Simulation summary

- AsP2S6 (P-31m, No. 162): RPA@r²SCAN heat of formation -0.1 eV per atom
- CsCu2Cl2I (P21/m, No. 11): r²SCAN+SOC (remark: doubtful: it includes the strain energy of another functional's geometry) heat of formation -1.1 eV per atom
- Y5Cu4Al (P4/mmm, No. 123): SG4 (remark: doubtful: it includes the strain energy of another functional's geometry) heat of formation -0.2 eV per atom
- Ir6CoGa5 (Immm, No. 71): DFT-r2SCAN (remark: doubtful: it includes the strain energy of another functional's geometry) heat of formation -0.4 eV per atom
- Y5SiSe4 (I4/m, No. 87): DFT-HSE06 (remark: doubtful: it includes the strain energy of another functional's geometry) heat of formation -1.9 eV per atom
- MnFe2Ni (P3m1, No. 156): DFT-HSE06 (remark: doubtful: it includes the strain energy of another functional's geometry) heat of formation 0.1 eV per atom
- Hf2NiGe2 (C2/m, No. 12): DFT-HSE06 (remark: doubtful: it includes the strain energy of another functional's geometry) heat of formation -0.8 eV per atom
- LiLuF4 (I41/a, No. 88): OFR2 (remark: doubtful: it includes the strain energy of another functional's geometry) heat of formation -3.7 eV per atom
- CoPdP (P4/nmm, No. 129): DFT-HSE06 (remark: doubtful: it includes the strain energy of another functional's geometry) heat of formation -0.5 eV per atom
- CdGa2SiAs4 (I-42m, No. 121): DFT-HSE06 heat of formation -0.3 eV per atom
- Cu5Co2PtNi6 (Cm): PET-OMat-S (machine-learned potential) heat of formation 0.0 eV per atom
- ZnMoO4 (C2/c, No. 15): r²SCAN+rVV10 heat of formation -2.0 eV per atom [measured: ZnMoO4 (P-1): formation enthalpy -1139.7 kJ/mol]